Simulation summary

DD-r²SCAN predicts that a defect pair of N incorporated on the O sublattice and N incorporated on the O sublattice in baddeleyite-type hafnium oxide (3-fold Hf-coordinated O site (mean distance 2.08 Å) and 3-fold Hf-coordinated O site (mean distance 2.08 Å), total magnetic moment 2 μB for q = +2 and 1 μB for q = +1) (remark: the spin is unsure; the host also self-traps holes; such values missed their lab check) has a vertical emission energy if radiative (hole capture at charge +1) of 1.67 eV and a vertical photoionization energy (hole release from charge +2) of 4.29 eV.
DD-r²SCAN predicts that interstitial N in C (Fd-3m) (net spin 1 μB at charge 0 and 0 μB at charge -1) (remark: such values missed their lab check) has a vertical emission energy if radiative (electron capture at charge 0) of 1.25 eV, a vertical photoionization energy (electron release from charge -1) of 1.38 eV, a vertical emission energy if radiative (hole capture at charge -1) of 4.21 eV and a vertical photoionization energy (hole release from charge 0) of 4.33 eV.
DFT-HSE06 gives Hg incorporated on the In sublattice in bixbyite indium oxide (In sublattice position coordinated by 6 O atoms, mean separation 2.19 Å, total spin magnetization 1 μB (charge state 0), 0 μB (charge state -1)) (remark: such energies were too low in their lab check) a vertical emission energy if radiative (electron capture at charge 0) of 0.17 eV and a vertical photoionization energy (electron release from charge -1) of 1.83 eV.
DFT-HSE06 predicts that a defect pair of Zn at a substitutional site and a Na interstitial in silicon (total magnetization (μB): 1 for q = 0, 0 for q = -1) (remark: such energies were too low in their lab check) has a vertical emission energy if radiative (electron capture at charge 0) of 0.63 eV and a vertical photoionization energy (hole release from charge 0) of 0.51 eV.